Simulation summary

DFT (r2SCAN) predicts that CsNbB2O6 in Pmn21, #31 has a Cs-site Vzz of 3.50 ×10²¹ V/m², a Cs quadrupolar asymmetry parameter ηQ of 0.75, a modulus of the cesium nuclear quadrupole coupling e²Qq/h of 0.290 MHz, a highest Cs NQR frequency of 0.058 MHz, a Nb-site Vzz of -1.29 ×10²¹ V/m² and a Nb quadrupolar asymmetry parameter ηQ of 0.87.
DFT (r2SCAN) predicts that PtAu2Sn2Ge2 in C2/m, #12 has a Sn-site Vzz of 18.5 ×10²¹ V/m², a Sn quadrupolar asymmetry parameter ηQ of 0.40, a Ge-site Vzz of -6.46 ×10²¹ V/m², a Ge quadrupolar asymmetry parameter ηQ of 0.57, a modulus of the germanium nuclear quadrupole coupling e²Qq/h of 30.6 MHz and a highest Ge NQR frequency of 4.97 MHz.